Simulation summary

Crystal, System, Method, O-Al Mayer bond order (extra bond between the reactants), net charge of the first reactant fragment from Hirshfeld population analysis [e]
exit-channel complex of the gas-phase VOCl₃ + AlH₃ → VH(O)Cl₂ + AlH₂Cl ligand exchange, multiplicity = 1, ωB97X-D3(BJ), 0.76, -0.33